Calculated properties

monoclinic YbHOSe in P2_1/m, #11 by DFT-PBEsol (remark: doubtful) => orientationally averaged effective hole mass (harmonic average) 0.727 m₀
monoclinic C2H9N4O4P in Cc, #9, pressurized to 3 GPa by HSE06+D3 (remark: doubtful) => orientationally averaged effective hole mass (harmonic average) 5.008 m₀
trigonal RbCrTe2O8 in P-3, #147 by DFT-PBEsol (remark: doubtful: the gap is so narrow that the bands may be inverted) => orientationally averaged effective hole mass (harmonic average) 7.717 m₀
orthorhombic CaSn2Te3 in Immm, #71 by TASK => orientationally averaged effective hole mass (harmonic average) 0.133 m₀
monoclinic AsSeCl in P2_1/m, #11 by r²SCAN+D3(BJ) => orientationally averaged effective hole mass (harmonic average) 1.156 m₀, GH 11.44 GPa, VRH-averaged elastic modulus E 29.57 GPa, median energy of optical transitions 4.286 eV, VRH Poisson's ratio 0.293
HfSnPt2Se8 in P2/m by r²SCAN+rVV10 => orientationally averaged effective hole mass (harmonic average) 0.491 m₀
monoclinic Sc2GeO5 in C2/c, #15, ε_[010] = -1%, uniaxial by DFT-r2SCAN (remark: doubtful) => orientationally averaged effective hole mass (harmonic average) 2.874 m₀
monoclinic Hg3SnSe2Br6 in C2/m, #12 by DFT-PBEsol => orientationally averaged effective hole mass (harmonic average) 0.779 m₀
rhombohedral HgB2GeO6 in R-3, #148 by HLE16 (remark: doubtful) => orientationally averaged effective hole mass (harmonic average) 2.247 m₀
rhombohedral Cd4ZnSeTe4 in R3m, #160 by DFT-r2SCAN => orientationally averaged effective hole mass (harmonic average) 0.222 m₀
orthorhombic SrCu3InS4 in Ama2, #40 by DFT-PBEsol => orientationally averaged effective hole mass (harmonic average) 0.737 m₀, median energy of optical transitions 4.269 eV
rhombohedral YAgSe2 in R-3m, #166 by TASK (remark: doubtful) => orientationally averaged effective hole mass (harmonic average) 0.357 m₀
tetragonal BeMn3Te4 in P-4m2, #115, ε_[110] = +2.25%, uniaxial by DFT-r2SCAN => orientationally averaged effective hole mass (harmonic average) 0.771 m₀, max. atomic spin moment ms 4.366 μB, total energy per atom referenced to zero strain 1.320 meV/atom, uniaxial stress (tension positive) 0.679 GPa
MnZrO3 in R3c by MS2 (remark: doubtful) => orientationally averaged effective hole mass (harmonic average) 5.741 m₀
In2Ga5P7 in R3m, +4.5% uniaxial strain along [0001], other dimensions held by DFT-PBEsol => orientationally averaged effective hole mass (harmonic average) 0.213 m₀, total energy per atom referenced to zero strain 20.28 meV/atom, uniaxial stress (tension positive) 6.594 GPa
monoclinic ScPb2TaO6 in P2_1/c, #14 by DFT-PBEsol (remark: doubtful) => orientationally averaged effective hole mass (harmonic average) 0.692 m₀